Relaxed structures from a DFT study of C on Zn's site in MgZnSe2 (P-4m2)

They can include metastable forms and reference structures, such as a clean host or a free molecule. Learned potentials proposed many of the starting structures, and made any amorphous part.

A periodic cell (CMg12Se24Zn11, charge -2, atomic moments summing to 1.1 μB), relaxed in r2SCAN+rVV10:
48
Lattice="-4.0806 -8.1612 -5.8158 4.0806 -8.1612 5.8158 -8.1612 4.0806 5.8158" pbc="T T T"
Zn -6.113 -6.103 -3.046
Se -2.288 -3.934 -1.766
Se -2.259 -8.21 -1.657
Se -6.185 -8.155 -1.593
Se -6.202 -4.065 -1.602
Se -2.016 -12.108 -1.508
C -1.085 -6.773 -1.377
Mg -4.108 -3.985 -0.115
Mg -4.086 -12.2 -0.021
Mg -4.195 -8.099 0.002
Mg -8.184 -3.989 -0.019
Mg -0.005 -12.274 0.079
Mg -0.049 -0.021 0.081
Se -0.02 -2.252 1.316
Se -0.076 -10.098 1.437
Se -8.125 -6.112 1.447
Se -0.011 -14.305 1.518
Se -4.139 -10.154 1.517
Se -4.074 -6.041 1.478
Se -8.207 -2.045 1.521
Se -4.052 -2.003 1.484
Se 0.052 -6.08 1.663
Zn -10.252 -6.166 2.667
Zn -6.15 -2.049 2.754
Zn -1.937 -2.022 2.784
Zn -6.159 -10.194 2.934
Zn -2.057 -10.162 2.878
Zn 1.94 -10.045 2.914
Zn -6.106 -6.111 2.901
Zn -2.038 -6.084 2.902
Zn 2.071 -6 2.994
Se -6.208 -0.049 4.238
Se -6.183 -12.24 4.294
Se -6.14 -8.139 4.297
Se -2.095 -8.124 4.282
Se 2.027 -8.049 4.308
Se -6.076 -4.071 4.255
Se -2.04 -4.024 4.269
Mg -8.496 -0.755 5.249
Mg -4.159 0.003 5.735
Mg -0.033 -8.12 5.788
Mg -4.071 -4.043 5.8
Mg -8.132 -3.948 5.806
Mg -4.107 -8.196 5.879
Se -4.145 -6.065 7.318
Se -0.094 -6.081 7.32
Se -4.103 -1.992 7.33
Zn -2.136 -6.125 8.73

A periodic cell (CMg12Se24Zn11, charge -1, atomic moments summing to 0.5 μB), relaxed in r2SCAN+rVV10 with forces of up to 0.11 eV/Å left:
48
Lattice="-4.0806 -8.1612 -5.8158 4.0806 -8.1612 5.8158 -8.1612 4.0806 5.8158" pbc="T T T"
Se -4.208 -6.343 -4.059
Zn -6.28 -6.198 -2.94
Zn -2.038 -10.265 -2.731
Se -1.851 -4.113 -1.918
Se -2.039 -8.159 -1.576
Se -6.188 -8.268 -1.537
Se -6.268 -4.109 -1.506
Se -1.841 -12.281 -1.368
Mg -4.058 -4.238 -0.27
Mg -3.993 -12.273 -0.051
Mg -0.072 -8.272 -0.06
Mg -4.043 -8.249 -0.105
Mg -8.149 -8.125 0.04
Mg -8.306 -4.032 0.058
Mg -0.101 -0.019 0.11
Se -4.069 -6.163 1.423
Se -4.078 -2.185 1.383
Se -4.134 -10.243 1.507
Se -0.007 -6.2 1.503
Se -8.179 -6.084 1.546
Se 0.023 -2.183 1.485
Se -0.033 -10.205 1.605
Se -8.293 -2.005 1.765
Zn -2.033 -2.104 2.825
Zn -6.153 -10.172 2.906
Zn -2.127 -10.211 2.933
Zn -2.064 -6.188 2.878
Zn -6.094 -6.106 2.856
Zn -6.035 -2.026 2.928
Zn 2.003 -6.02 2.974
Se -1.991 -4.126 4.239
Se -6.229 -12.187 4.34
Se -2.188 -8.181 4.346
Se -6.118 -8.135 4.264
Se -6.102 -4.081 4.274
Se -6.064 0.033 4.252
Se 1.972 -8.088 4.356
Mg -4.027 -3.969 5.745
Mg -8.114 -0.117 5.74
Mg -0.11 -8.197 5.81
Mg -4.247 -8.094 5.995
Mg -7.535 -8.385 6.406
Se -0.132 -6.141 7.317
Se -4.085 -5.93 7.327
Se -4.124 -2.004 7.354
C -5.63 -8.807 7.824
Zn -2.1 -6.033 8.739
Zn -6.124 -5.909 8.711

A periodic cell (CMg12Se24Zn11, charge +1, atomic moments summing to 0.6 μB), relaxed in r2SCAN+rVV10:
48
Lattice="-4.0806 -8.1612 -5.8158 4.0806 -8.1612 5.8158 -8.1612 4.0806 5.8158" pbc="T T T"
Zn -6.162 -6.097 -3.011
Se -1.93 -7.852 -1.721
Se -1.933 -4.452 -1.712
Se -2.099 -12.135 -1.588
Se -6.13 -8.159 -1.604
Se -6.211 -4.064 -1.518
Mg -4.1 -8.072 -0.1
Mg -4.111 -4.213 -0.099
Mg -0.096 -12.297 -0.018
Mg -8.112 -8.18 -0.015
Mg -8.255 -4.088 0.028
Se -4.08 -10.131 1.435
Se -4.101 -2.127 1.433
Se -0.066 -2.026 1.419
Se -0.061 -14.256 1.516
Se -0.105 -10.21 1.487
Se -8.13 -6.126 1.508
Se -4.097 -6.144 1.532
Se -0.05 -6.134 1.575
Se -8.331 -2.06 1.841
Zn -10.235 -6.123 2.702
Zn -6.104 -10.18 2.863
Zn -2.123 -10.184 2.928
Zn -6.115 -6.147 2.939
Zn 2.014 -6.089 2.91
Zn -2.072 -2.055 2.868
Zn -2.094 -6.151 2.967
Zn -6.023 -2.083 2.98
C -9.737 -2.063 3.203
Se -6.164 -12.202 4.28
Se -6.181 -8.179 4.301
Se 1.958 -8.195 4.255
Se -6.102 -4.117 4.326
Se -2.069 -4.072 4.267
Se -6.081 -0.011 4.287
Se -2.165 -8.195 4.367
Mg -0.07 -8.172 5.813
Mg 3.997 -8.06 5.791
Mg -4.056 -4.073 5.838
Mg -0.034 -4.057 5.788
Mg -8.133 -4.046 5.838
Mg -8.114 -0.067 5.816
Mg -4.226 -8.163 5.898
Se -0.071 -6.106 7.299
Se -4.08 -6.118 7.369
Se -4.101 -2.033 7.353
Zn -6.185 -5.991 8.517
Zn -2.023 -6.101 8.762

A periodic cell (CMg24Se48Zn23, charge +2), relaxed in r2SCAN+rVV10:
96
Lattice="0 8.1612 11.6317 8.1612 -12.2419 0 8.1612 12.2419 0" pbc="T T T"
Mg 8.243 -8.153 0.017
Mg 4.001 4.088 0.019
Mg 8.148 4.087 0.027
Mg 12.256 4.089 0.026
Se 8.131 -6.123 1.511
Se 4.11 -2.023 1.511
Se 8.169 -2.047 1.516
Se 12.233 -2.045 1.514
Se 8.106 2.037 1.548
Se 12.306 2.039 1.549
Se 4.115 6.119 1.51
Se 8.176 6.14 1.536
Se 12.23 6.141 1.539
Se 8.129 10.216 1.508
Se 8.503 -10.208 1.759
Se 3.738 2.034 1.76
Zn 10.204 -6.081 2.759
Zn 10.199 10.174 2.763
Zn 6.094 -6.091 2.91
Zn 6.152 -2.067 2.898
Zn 10.201 -2.064 2.901
C 2.039 2.037 2.912
Zn 10.206 2.05 2.93
Zn 6.152 6.151 2.907
Zn 10.203 6.168 2.932
Zn 6.088 10.175 2.896
Zn 6.16 2.043 3.048
Zn 14.256 2.046 3.048
Se 2.037 0.348 4.058
Se 2.038 3.726 4.063
Se 10.205 -4.156 4.27
Se 6.117 -4.077 4.297
Se 6.118 -0.028 4.296
Se 10.2 -0.013 4.276
Se 14.282 -0.028 4.295
Se 6.127 4.113 4.305
Se 10.203 4.11 4.297
Se 14.28 4.114 4.309
Se 6.126 8.164 4.294
Se 10.202 8.265 4.291
Mg 8.165 -4.104 5.803
Mg 8.176 -0.005 5.82
Mg 12.224 -0.004 5.818
Mg 4.093 0.078 5.802
Mg 4.101 3.98 5.808
Mg 8.176 4.107 5.848
Mg 12.229 4.106 5.848
Mg 4.08 8.138 5.804
Mg 8.159 8.197 5.825
Mg 12.242 8.198 5.827
Mg 8.141 12.317 5.801
Mg 8.14 16.222 5.813
Se 8.187 -6.177 7.285
Se 8.161 -2.057 7.317
Se 8.156 2.038 7.334
Se 12.248 2.038 7.334
Se 4.059 6.064 7.283
Se 4.088 10.185 7.315
Se 8.181 10.264 7.315
Se 12.222 10.265 7.315
Se 4.087 2.024 7.403
Se 8.159 6.161 7.353
Se 12.25 6.16 7.353
Se 8.155 14.262 7.403
Zn 6.124 -2.017 8.7
Zn 10.206 -2.039 8.675
Zn 10.203 2.064 8.694
Zn 2.043 6.08 8.69
Zn 6.098 6.129 8.706
Zn 14.31 6.13 8.708
Zn 10.205 6.15 8.736
Zn 6.12 10.224 8.705
Zn 10.201 10.225 8.729
Zn 6.162 2.025 8.766
Zn 6.08 14.265 8.767
Zn 10.201 14.268 8.782
Se 2.042 8.153 10.043
Se 10.204 -0.005 10.065
Se 2.039 4.086 10.118
Se 6.118 4.093 10.097
Se 10.201 4.087 10.09
Se 14.284 4.093 10.096
Se 6.078 8.192 10.115
Se 10.202 8.192 10.114
Se 14.328 8.194 10.114
Se 6.167 -0.031 10.163
Se 6.077 12.211 10.166
Se 10.202 12.233 10.152
Mg 4.086 4.078 11.621
Mg 8.161 4.091 11.605
Mg 12.24 4.092 11.604
Mg 0.073 8.15 11.621
Mg 4.01 8.154 11.622
Mg 8.145 8.162 11.625
Mg 12.259 8.165 11.624
Mg 8.152 16.318 11.619

A periodic cell (CMg24Se48Zn23), relaxed in r2SCAN+rVV10 with forces of up to 0.12 eV/Å left:
96
Lattice="0 8.1612 11.6317 8.1612 -12.2419 0 8.1612 12.2419 0" pbc="T T T"
Mg 8.197 -8.172 0.048
Mg 0.041 0.013 0.04
Mg 4.054 0.02 0.035
Mg 12.255 0.008 0.004
Mg 4.054 4.071 0.043
Mg 8.16 4.082 0.005
Mg 12.248 4.087 0.006
Se 8.158 -6.104 1.53
Se 4.084 -2.048 1.524
Se 8.161 -2.038 1.524
Se 12.239 -2.038 1.526
Se 8.13 2.042 1.536
Se 12.278 2.047 1.535
Se 4.083 6.137 1.532
Se 8.164 6.123 1.532
Se 12.239 6.128 1.532
Se 8.156 10.187 1.526
Se 8.331 -10.206 1.631
Se 3.918 2.042 1.621
Zn 6.119 -6.112 2.91
Zn 10.201 -6.133 2.915
Zn 6.122 -2.049 2.906
Zn 10.2 -2.043 2.91
C 2.031 2.044 2.915
Zn 6.062 2.041 2.921
Zn 10.203 2.044 2.905
Zn 14.336 2.044 2.933
Zn 6.124 6.127 2.913
Zn 10.202 6.125 2.919
Zn 6.117 10.193 2.907
Zn 10.201 10.218 2.905
Se 2.041 0.106 4.188
Se 2.039 3.98 4.201
Se 6.119 -4.08 4.3
Se 10.202 -4.089 4.294
Se 6.112 -0.008 4.285
Se 10.198 0.001 4.289
Se 14.284 -0.008 4.291
Se 6.109 4.088 4.296
Se 10.197 4.082 4.302
Se 14.285 4.092 4.3
Se 6.122 8.162 4.301
Se 10.204 8.178 4.295
Mg 8.162 -4.078 5.822
Mg 4.046 0.014 5.777
Mg 8.153 0 5.816
Mg 12.239 -0.001 5.819
Mg 0.03 4.064 5.792
Mg 4.045 4.057 5.79
Mg 8.148 4.085 5.828
Mg 12.241 4.092 5.832
Mg 4.079 8.161 5.823
Mg 8.162 8.172 5.826
Mg 12.241 8.173 5.828
Mg 8.191 12.254 5.777
Se 8.169 -6.131 7.329
Se 8.166 -2.039 7.347
Se 4.078 2.027 7.343
Se 8.161 2.036 7.345
Se 12.239 2.039 7.344
Se 4.072 6.105 7.324
Se 4.081 10.201 7.348
Se 8.165 10.225 7.337
Se 12.241 10.227 7.337
Se 8.16 14.271 7.339
Se 8.157 6.133 7.355
Se 12.253 6.139 7.364
Zn 6.124 -2.028 8.728
Zn 10.203 -2.04 8.733
Zn 6.121 2.025 8.729
Zn 10.2 2.04 8.729
Zn 2.041 6.114 8.718
Zn 6.105 6.12 8.726
Zn 10.202 6.129 8.734
Zn 14.304 6.132 8.74
Zn 6.122 10.209 8.731
Zn 10.203 10.211 8.719
Zn 6.119 14.27 8.726
Zn 10.199 14.277 8.72
Se 6.146 -0.009 10.14
Se 10.203 0.001 10.114
Se 2.038 4.075 10.102
Se 6.113 4.074 10.1
Se 10.201 4.084 10.108
Se 14.286 4.076 10.1
Se 2.046 8.154 10.101
Se 6.096 8.168 10.119
Se 10.208 8.178 10.112
Se 14.314 8.185 10.129
Se 6.104 12.236 10.135
Se 10.204 12.241 10.114
Mg 4.077 4.078 11.625
Mg 8.153 4.086 11.623
Mg 12.245 4.087 11.625
Mg 8.155 8.166 11.629
Mg 8.16 16.315 11.625

A periodic cell (CMg24Se48Zn23, charge -2, atomic moments summing to 1.1 μB), relaxed in r2SCAN+rVV10:
96
Lattice="0 8.1612 11.6317 8.1612 -12.2419 0 8.1612 12.2419 0" pbc="T T T"
Mg 4.034 -3.991 0.013
Mg 8.13 -4.045 0.016
Mg 12.231 -4.039 0.014
Mg 12.221 0.043 0.034
Mg 4.16 4.112 0.049
Mg 12.251 4.118 0.019
Mg 3.268 0.294 0.565
C 1.322 0.956 1.396
Se 8.04 -10.077 1.514
Se 8.16 -6.074 1.541
Se 8.121 -2.005 1.537
Se 12.206 -2.002 1.546
Se 8.259 2.038 1.52
Se 8.151 6.092 1.536
Se 4.069 6.196 1.548
Se 12.216 6.17 1.524
Se 8.118 10.113 1.546
Se 3.98 -1.989 1.571
Se 12.277 2.081 1.563
Se 4.204 2.284 1.682
Zn 6.104 -6.095 2.896
Zn 6.049 -1.971 2.898
Zn 10.158 -2.014 2.928
Zn 6.21 2.092 2.88
Zn 10.239 2.056 2.936
Zn 6.101 6.117 2.935
Zn 10.184 6.111 2.929
Zn 6.102 10.18 2.913
Zn 10.202 -6.173 3.006
Zn 14.259 2.004 3.045
Zn 10.137 10.227 3.047
Se 2.009 4.027 4.215
Se 6.089 -4.048 4.282
Se 10.175 -4.042 4.302
Se 2.011 0.012 4.306
Se 6.124 0.037 4.307
Se 10.204 0.023 4.322
Se 6.169 4.112 4.343
Se 10.194 4.088 4.336
Se 14.263 4.117 4.312
Se 10.168 8.107 4.341
Se 6.107 8.165 4.327
Se 6.138 12.198 4.347
Mg 4.001 4.063 5.708
Mg 8.131 -4.061 5.815
Mg 4.013 -0.013 5.775
Mg 8.143 0.029 5.827
Mg 12.248 -0.005 5.843
Mg 0.066 4.104 5.753
Mg 12.239 4.111 5.842
Mg 4.049 8.149 5.832
Mg 12.225 8.181 5.829
Mg 8.237 12.207 5.845
Mg 8.157 4.13 5.89
Mg 8.139 8.17 5.867
Se 8.104 -6.12 7.312
Se 8.138 -2.014 7.341
Se 4.075 2.045 7.315
Se 12.24 2.056 7.342
Se 4.103 6.076 7.3
Se 4.094 10.198 7.345
Se 8.165 14.306 7.317
Se 8.16 2.057 7.377
Se 12.219 6.147 7.367
Se 8.115 6.156 7.425
Se 8.122 10.188 7.417
Se 12.252 10.207 7.371
Zn 2.042 6.08 8.619
Zn 10.201 -2.057 8.701
Zn 10.209 2.038 8.746
Zn 6.079 2.086 8.723
Zn 14.269 6.148 8.741
Zn 10.197 10.196 8.737
Zn 6.146 14.293 8.698
Zn 10.205 14.281 8.699
Zn 6.121 -2.031 8.755
Zn 6.048 6.244 8.828
Zn 10.176 6.159 8.752
Zn 6.086 10.109 8.837
Se 2.022 8.1 9.949
Se 6.125 0.04 10.113
Se 10.266 -0.011 10.11
Se 2.015 4.08 10.085
Se 6.085 4.114 10.13
Se 10.185 4.095 10.121
Se 14.262 4.09 10.1
Se 14.268 8.17 10.143
Se 10.217 12.25 10.114
Se 6.142 12.271 10.079
Se 10.16 8.179 10.16
Se 5.855 8.177 10.285
Mg 8.212 0.096 11.585
Mg 0.065 8.064 11.594
Mg 8.019 8.181 11.603
Mg 8.157 12.227 11.626
Mg 8.141 16.28 11.627

A periodic cell (CMg24Se48Zn23, charge -1, atomic moments summing to 0.5 μB), relaxed in r2SCAN+rVV10:
96
Lattice="0 8.1612 11.6317 8.1612 -12.2419 0 8.1612 12.2419 0" pbc="T T T"
Mg 8.104 -8.23 0.042
Mg 12.252 -4.108 0.002
Mg 4.064 -0.064 0.048
Mg 3.946 3.987 0.252
Se 8.226 -2.039 1.45
Se 8.241 -10.231 1.508
Se 8.123 -6.09 1.461
Se 4.175 -2.133 1.498
Se 12.277 -2.033 1.482
Se 8.247 2.015 1.459
Se 12.254 2.037 1.484
Se 8.149 6.12 1.5
Se 12.223 6.093 1.508
Se 8.162 10.193 1.455
Se 4.042 6.136 1.577
Se 4.044 1.825 1.877
Zn 14.382 2.035 2.771
Zn 10.246 10.142 2.764
Zn 6.123 -6.174 2.882
Zn 6.231 -2.116 2.887
Zn 10.243 -1.982 2.873
Zn 6.302 1.945 2.924
Zn 10.259 2.069 2.889
Zn 6.114 6.103 2.907
Zn 10.188 6.128 2.885
Zn 6.149 10.194 2.881
Zn 10.103 -6.045 2.977
C 3.418 1.515 3.782
Se 2.048 0.076 4.002
Se 6.152 4.031 4.245
Se 1.851 4.15 4.16
Se 6.179 12.244 4.242
Se 6.137 -4.134 4.283
Se 10.188 -3.975 4.288
Se 6.32 -0.111 4.284
Se 10.277 0.036 4.277
Se 14.243 4.033 4.26
Se 10.179 4.099 4.286
Se 6.112 8.156 4.276
Se 10.194 8.186 4.261
Mg 3.911 3.742 5.459
Mg 4.136 0.188 5.561
Mg 8.229 12.36 5.745
Mg 8.145 -8.117 5.777
Mg 8.165 -4.078 5.829
Mg 12.319 -0.029 5.795
Mg 8.143 4.08 5.828
Mg 12.233 4.051 5.796
Mg 4.064 8.092 5.811
Mg 8.149 8.198 5.796
Mg 12.243 8.199 5.793
Mg 8.287 -0.035 5.867
Se 4.066 5.951 7.179
Se 12.235 10.322 7.201
Se 4.067 2.02 7.343
Se 12.255 2.006 7.342
Se 12.237 6.119 7.291
Se 8.147 6.151 7.318
Se 4.084 10.168 7.321
Se 8.154 10.282 7.279
Se 8.149 -6.117 7.356
Se 8.185 -2.06 7.389
Se 8.197 2.033 7.355
Se 8.136 14.314 7.356
Zn 2.103 6.099 8.637
Zn 6.031 6.115 8.617
Zn 10.23 10.237 8.628
Zn 6.058 -2.006 8.665
Zn 6.116 2.032 8.69
Zn 10.21 6.121 8.682
Zn 14.269 6.122 8.704
Zn 6.11 10.226 8.714
Zn 10.199 14.281 8.707
Zn 10.234 -2.069 8.774
Zn 10.235 1.999 8.761
Zn 6.098 14.229 8.77
Se 6.123 4.095 10.042
Se 10.212 8.186 10.023
Se 14.246 8.176 10.044
Se 6.097 0.008 10.081
Se 2.048 4.083 10.079
Se 10.232 4.083 10.079
Se 14.277 4.072 10.093
Se 2.057 8.104 10.106
Se 6.074 8.155 10.075
Se 10.165 12.234 10.078
Se 10.203 -0.032 10.168
Se 5.993 12.193 10.217
Mg 8.164 8.151 11.542
Mg 8.115 -4.016 11.601
Mg 4.103 4.015 11.574
Mg 8.161 4.079 11.566
Mg 12.23 8.169 11.588
Mg 8.13 12.239 11.609
Mg 12.212 12.228 11.595
Mg 8.166 16.312 11.594

A periodic cell (CMg24Se48Zn23, charge +1, atomic moments summing to 0.6 μB), relaxed in r2SCAN+rVV10:
96
Lattice="0 8.1612 11.6317 8.1612 -12.2419 0 8.1612 12.2419 0" pbc="T T T"
Mg 8.168 -4.123 0.032
Mg 12.219 -4.119 0.03
Mg 8.157 0.015 0.03
Mg 12.235 0.013 0.03
Mg 8.132 4.106 0.035
Mg 12.257 4.105 0.043
Mg 8.259 -8.169 0.082
Mg 3.958 4.076 0.09
Se 4.101 -2.062 1.495
Se 8.173 -2.049 1.518
Se 12.223 -2.049 1.521
Se 8.122 10.177 1.489
Se 8.183 -6.14 1.591
Se 8.097 2.06 1.563
Se 12.306 2.055 1.566
Se 4.047 6.108 1.593
Se 8.152 6.143 1.558
Se 12.236 6.139 1.565
Se 8.49 -10.337 1.696
Se 3.732 1.909 1.698
C 2.03 1.609 2.652
Zn 10.19 10.148 2.777
Zn 6.122 -6.128 2.926
Zn 6.143 -2.092 2.881
Zn 10.195 -2.039 2.923
Zn 10.2 2.101 2.932
Zn 6.107 6.122 2.927
Zn 10.191 6.179 2.932
Zn 6.089 10.141 2.881
Zn 10.192 -6.17 3.068
Zn 6.15 2.045 3.071
Zn 14.254 2.03 3.073
Se 2.032 0.169 3.991
Se 6.114 -4.083 4.308
Se 10.197 -4.041 4.326
Se 6.118 -0.046 4.29
Se 10.197 0.035 4.273
Se 2.04 4.051 4.344
Se 6.09 4.1 4.346
Se 10.197 4.129 4.314
Se 14.307 4.091 4.347
Se 6.118 8.158 4.314
Se 10.191 8.241 4.308
Se 6.117 12.186 4.296
Mg 8.154 -4.068 5.837
Mg 8.172 0.016 5.818
Mg 12.22 0.019 5.815
Mg 4.088 0.122 5.779
Mg 4.073 8.182 5.838
Mg 8.15 8.215 5.848
Mg 12.241 8.22 5.838
Mg 8.14 12.346 5.793
Mg 0.06 4.117 5.868
Mg 4.017 4.129 5.869
Mg 8.156 4.119 5.854
Mg 12.241 4.12 5.851
Se 8.137 -2.014 7.345
Se 8.156 2.053 7.348
Se 12.235 2.054 7.346
Se 4.089 10.235 7.348
Se 8.177 10.293 7.33
Se 12.205 10.305 7.313
Se 8.13 -6.087 7.386
Se 4.087 2.066 7.395
Se 4.103 6.164 7.389
Se 8.162 6.171 7.372
Se 12.229 6.175 7.364
Se 8.147 14.298 7.397
Zn 6.095 -1.981 8.727
Zn 10.193 -2.017 8.694
Zn 10.194 2.076 8.725
Zn 2.036 6.127 8.71
Zn 6.121 10.259 8.738
Zn 6.15 2.033 8.768
Zn 14.259 6.146 8.761
Zn 6.13 6.156 8.77
Zn 10.197 6.156 8.759
Zn 10.198 10.25 8.755
Zn 6.077 14.268 8.769
Zn 10.2 14.283 8.763
Se 10.192 0.01 10.09
Se 2.039 4.098 10.116
Se 6.142 4.091 10.122
Se 10.194 4.096 10.119
Se 14.247 4.086 10.119
Se 2.03 8.181 10.069
Se 6.118 8.222 10.139
Se 10.197 8.208 10.132
Se 14.265 8.22 10.126
Se 6.178 -0.01 10.198
Se 6.042 12.234 10.207
Se 10.199 12.257 10.172
Mg 4.089 4.052 11.616
Mg 0.017 8.107 11.585
Mg 4.035 8.112 11.593
Mg 8.143 16.292 11.604

A periodic cell (CMg24Se48Zn23), relaxed in r2SCAN+rVV10:
96
Lattice="0 8.1612 11.6317 8.1612 -12.2419 0 8.1612 12.2419 0" pbc="T T T"
Mg 8.142 -4.086 0.016
Mg 12.217 -4.083 0.017
Mg 8.092 0.036 0.002
Mg 12.231 0.041 0.009
Mg 8.132 4.102 0.024
Mg 12.235 4.104 0.022
Mg 8.238 -8.169 0.064
Mg 0.096 0.041 0.094
Mg 3.98 4.093 0.056
Mg 3.858 0.069 0.164
Se 4.079 -2.066 1.531
Se 8.151 -2.021 1.517
Se 12.216 -2.018 1.516
Se 12.212 6.142 1.548
Se 8.139 10.177 1.523
Se 8.171 -6.113 1.559
Se 8.082 2.067 1.565
Se 12.276 2.071 1.567
Se 4.036 6.136 1.565
Se 8.141 6.139 1.551
Se 8.442 -10.212 1.716
Se 3.779 2.089 1.756
C 2.046 0.915 2.009
Zn 6.112 -6.11 2.899
Zn 6.121 -2.071 2.896
Zn 10.183 -2.012 2.913
Zn 10.175 2.089 2.932
Zn 6.087 6.135 2.919
Zn 10.176 6.135 2.938
Zn 10.19 10.133 2.886
Zn 6.095 10.17 2.883
Zn 6.071 2.049 3.023
Zn 14.292 2.052 3.018
Zn 10.18 -6.164 3.053
Se 2.031 0.137 3.97
Se 6.107 -4.083 4.308
Se 10.182 -4.027 4.309
Se 6.116 -0.024 4.295
Se 10.188 0.039 4.288
Se 14.265 -0.023 4.284
Se 2.015 4.037 4.296
Se 6.08 4.111 4.333
Se 10.177 4.111 4.337
Se 14.282 4.112 4.325
Se 6.102 8.171 4.311
Se 10.183 8.167 4.342
Mg 4.036 0.09 5.726
Mg 8.177 12.341 5.723
Mg 8.148 -4.056 5.832
Mg 8.156 0.033 5.826
Mg 12.225 0.036 5.819
Mg 0.05 4.14 5.817
Mg 3.981 4.136 5.819
Mg 12.236 4.129 5.848
Mg 4.054 8.189 5.83
Mg 8.119 4.137 5.86
Mg 8.129 8.205 5.854
Mg 12.239 8.202 5.85
Se 8.13 -2.004 7.342
Se 4.07 2.059 7.339
Se 8.136 2.07 7.349
Se 12.228 2.068 7.347
Se 4.08 10.244 7.338
Se 8.146 10.299 7.312
Se 12.213 10.294 7.31
Se 8.136 14.306 7.339
Se 8.115 -6.083 7.37
Se 4.076 6.161 7.369
Se 8.113 6.177 7.396
Se 12.231 6.167 7.384
Zn 6.1 -2.006 8.742
Zn 10.188 -2.015 8.691
Zn 6.106 2.038 8.748
Zn 10.181 2.085 8.722
Zn 2.017 6.142 8.703
Zn 10.176 6.169 8.746
Zn 10.179 10.244 8.713
Zn 6.099 14.277 8.744
Zn 10.185 14.29 8.71
Zn 6.07 6.198 8.805
Zn 14.272 6.174 8.789
Zn 6.101 10.22 8.753
Se 10.188 0.024 10.082
Se 2.02 4.094 10.091
Se 6.105 4.094 10.112
Se 10.181 4.11 10.113
Se 14.253 4.089 10.112
Se 2.007 8.197 10.059
Se 10.167 8.219 10.125
Se 10.184 12.264 10.133
Se 6.155 0.003 10.177
Se 5.984 8.229 10.205
Se 14.316 8.22 10.171
Se 6.058 12.246 10.17
Mg 4.057 4.078 11.616
Mg 8.14 16.314 11.617

A periodic cell (CMg24Se48Zn23, charge -2, atomic moments summing to 1.1 μB), relaxed in r2SCAN+rVV10:
96
Lattice="0 8.1612 11.6317 8.1612 -12.2419 0 8.1612 12.2419 0" pbc="T T T"
Mg 8.15 0.084 0.041
Mg 8.13 8.151 0.018
Mg 8.157 -12.154 0.063
Mg 8.189 -8.257 0.092
Mg 8.139 3.987 0.061
Se 3.857 2.03 1.283
Se 8.137 -6.107 1.498
Se 4.147 -2.05 1.467
Se 8.198 -2.03 1.5
Se 12.256 -2.028 1.519
Se 12.192 2.032 1.52
Se 4.016 6.143 1.501
Se 8.106 6.1 1.525
Se 12.207 6.109 1.507
Se 8.167 10.2 1.524
Se 8.208 -10.22 1.614
Se 8.02 2.027 1.602
Zn 14.313 2.026 2.795
Zn 10.087 2.056 2.804
Zn 10.281 10.151 2.807
Zn 6.11 -6.167 2.881
Zn 6.165 -2.088 2.892
Zn 10.212 -1.99 2.916
Zn 6.027 6.029 2.892
Zn 10.156 6.099 2.887
Zn 6.131 10.185 2.926
Zn 10.144 -6.102 2.976
Zn 4.915 1.886 3.383
Se 1.954 4.133 4.229
Se 10.093 12.235 4.19
Se 6.117 -4.126 4.276
Se 10.194 -4.011 4.3
Se 6.174 -0.115 4.301
Se 10.217 0.043 4.285
Se 14.275 -0.009 4.287
Se 5.965 3.995 4.279
Se 10.142 4.077 4.277
Se 14.223 4.051 4.268
Se 6.097 8.113 4.273
Se 10.202 8.161 4.264
C 3.223 1.35 4.431
Mg 8.158 -8.104 5.736
Mg 8.045 4.029 5.736
Mg 8.152 -4.078 5.812
Mg 8.185 -0.009 5.807
Mg 12.242 -0.007 5.81
Mg 3.892 3.994 5.786
Mg 12.193 4.083 5.786
Mg 4.065 8.13 5.822
Mg 8.144 8.163 5.78
Mg 12.24 8.176 5.799
Mg 8.127 12.298 5.846
Mg 4.182 0.047 5.899
Se 8.112 -6.109 7.338
Se 8.15 -2.045 7.347
Se 8.142 2.038 7.334
Se 12.242 2.048 7.327
Se 4.049 6.076 7.323
Se 8.143 6.092 7.269
Se 12.224 6.128 7.322
Se 4.065 10.189 7.339
Se 8.159 10.206 7.311
Se 8.181 14.348 7.33
Se 12.229 10.196 7.356
Se 4.112 2.063 7.489
Zn 10.189 -2.05 8.747
Zn 6.116 -2.039 8.744
Zn 10.19 2.031 8.703
Zn 2.01 6.123 8.692
Zn 6.106 6.115 8.665
Zn 10.166 6.123 8.684
Zn 14.258 6.15 8.733
Zn 6.114 10.207 8.718
Zn 10.185 10.196 8.733
Zn 6.135 14.299 8.701
Zn 6.157 2.03 8.807
Zn 10.194 14.28 8.766
Se 6.158 8.138 10.048
Se 10.18 0.016 10.084
Se 2.007 4.097 10.125
Se 6.139 4.112 10.114
Se 10.199 4.091 10.075
Se 14.268 4.096 10.1
Se 2.001 8.129 10.086
Se 10.175 8.143 10.093
Se 14.279 8.166 10.125
Se 10.169 12.227 10.125
Se 6.145 12.268 10.071
Se 6.151 -0.022 10.152
Mg 4.077 4.058 11.603
Mg 8.178 4.088 11.628
Mg 12.227 4.091 11.625
Mg 4.105 8.172 11.553
Mg 12.222 8.176 11.621
Mg 12.234 12.215 11.625
Mg 4.095 12.25 11.6
